| Compound | System | Method | Remark | Segregation energy at the most stable site, relative to a substitutional site in bulk CoSi2 (negative = favorable segregation) [eV] |
|---|---|---|---|---|
| W replacing Si at the coincidence-lattice interface between Si-terminated CoSi2(111) and N-terminated TaN(0001) in the WC structure | one solute per 0.86 nm² of interface, lattice-matched at 7:12 surface cells with a 10.9° twist, mismatch strain of -2.2% and -2.2% taken up by TaN | RPBE | not checked against measurements; an idealized interface, with no sites tried inside the TaN; a lower structure may exist; the clean interface may be only metastable | -0.94 |